Computed values

A strontium-on-tungsten substitution in 2H-tungsten(IV) sulfide was studied in DD-RSH-CAM (remark: a further charge may be stable), where its q_max (stable charge states) equals 0.00 e.

a parallel bilayer of InSe in AbbA AbbA stacking (P_⊥ = 1 GPa, sites bottom → top, anions uppercase) was studied in r2SCAN+rVV10 (remark: not checked against measurements), where its energy (enthalpy) relative to AbbA BccB stacking equals 149.51 meV per unit cell and its vdW gap d_vdW (atomic plane to atomic plane) equals 3.660 Å.

The band of the Si-F stretch of F bonded to Si (mixed with the motion of the slab's own bonds; 4 modes per cell) on amorphous SiO2 surface with 4.1 fluorine atoms per square nanometer (cell area 1.5 nm²) was studied in DFT (PBEsol) (remark: such values missed their lab check in r2SCAN+rVV10; one small patch, and a learned potential made the glass), where its ω_harm (intensity-weighted mean) equals 939 cm⁻¹.

polar orthorhombic (Pca21) ZrO2 with Mg on 3.12% of the cation sites and compensating vacancies on 1.56% of the O sites ((111) film at +1% biaxial strain, one quasi-random Zr31MgO63 cell, uniform polarization reversal with oxygen crossing the cation planes, through Pbcm) was studied in r2SCAN+rVV10 (remark: this method missed its lab check; real films switch at far lower fields), where its intrinsic coercive field from the maximum slope of the switching path, forward equals 14.6 MV/cm and its intrinsic coercive field from the maximum slope of the switching path, backward equals 13.7 MV/cm.